GeSbZr in P4/nmm by r²SCAN → T_c assuming an effective Coulomb repulsion μ* of 0.10 0.44 K, T_c assuming an effective Coulomb repulsion μ* of 0.16 0.00 K
fcc H₂Y by r²SCAN → T_c assuming an effective Coulomb repulsion μ* of 0.10 0.15 K, T_c assuming an effective Coulomb repulsion μ* of 0.16 0.00 K
Al₃Sc₄Zn in R-3m by r²SCAN → T_c assuming an effective Coulomb repulsion μ* of 0.10 0.00 K, T_c assuming an effective Coulomb repulsion μ* of 0.16 0.00 K
LaRhGe3 in I4mm by r²SCAN → T_c assuming an effective Coulomb repulsion μ* of 0.10 0.41 K, T_c assuming an effective Coulomb repulsion μ* of 0.16 0.00 K
L12 Pt₃Zn in Pm-3m by PBEsol with spin–orbit coupling → T_c assuming an effective Coulomb repulsion μ* of 0.10 3.0 K, T_c assuming an effective Coulomb repulsion μ* of 0.16 1.3 K
CdLi₂Sn in Fm-3m by r²SCAN → T_c assuming an effective Coulomb repulsion μ* of 0.10 3.8 K, T_c assuming an effective Coulomb repulsion μ* of 0.16 2.4 K
HfSb in P213 by r²SCAN → T_c assuming an effective Coulomb repulsion μ* of 0.10 0.00 K, T_c assuming an effective Coulomb repulsion μ* of 0.16 0.00 K
NbPt₂ in Immm by r²SCAN → T_c assuming an effective Coulomb repulsion μ* of 0.10 1.0 K, T_c assuming an effective Coulomb repulsion μ* of 0.16 0.18 K
Ru2VGa in Fm-3m by r²SCAN → T_c assuming an effective Coulomb repulsion μ* of 0.10 0.00 K, T_c assuming an effective Coulomb repulsion μ* of 0.16 0.00 K
γ-brass Ni₂Zn₁₁ by r²SCAN → T_c assuming an effective Coulomb repulsion μ* of 0.10 0.00 K, T_c assuming an effective Coulomb repulsion μ* of 0.16 0.00 K
CaZn₂ in Imma by r²SCAN → T_c assuming an effective Coulomb repulsion μ* of 0.10 0.37 K, T_c assuming an effective Coulomb repulsion μ* of 0.16 0.00 K
B2 InY by r²SCAN → T_c assuming an effective Coulomb repulsion μ* of 0.10 0.00 K, T_c assuming an effective Coulomb repulsion μ* of 0.16 0.00 K
ZrSi2-type Ge₂Hf by PBEsol with spin–orbit coupling → T_c assuming an effective Coulomb repulsion μ* of 0.10 0.29 K, T_c assuming an effective Coulomb repulsion μ* of 0.16 0.00 K
Sn₂YZn in P4/nmm by PBEsol with spin–orbit coupling → T_c assuming an effective Coulomb repulsion μ* of 0.10 1.8 K, T_c assuming an effective Coulomb repulsion μ* of 0.16 0.84 K
Ag₂Si₂Yb in I4/mmm by r²SCAN → T_c assuming an effective Coulomb repulsion μ* of 0.10 0.00 K, T_c assuming an effective Coulomb repulsion μ* of 0.16 0.00 K
Sb₂Sc₃Te in Immm by PBEsol with spin–orbit coupling → T_c assuming an effective Coulomb repulsion μ* of 0.10 0.00 K, T_c assuming an effective Coulomb repulsion μ* of 0.16 0.00 K